First-principles data

According to HISS, H interstitial near the interface between Al2O3 and In-terminated InAs(001) (2.1 Å into the InAs from interface 2, the lower cation-terminated (001) face of InAs against Al2O3, bonded to 1 As at charge +1, bonded to 1 In at charge -1) (remark: one site in one model; shallow levels aren't counted; includes a wider rearrangement of the stack) has a charge state with the lowest formation energy at every Fermi level in the InAs gap of 1 e.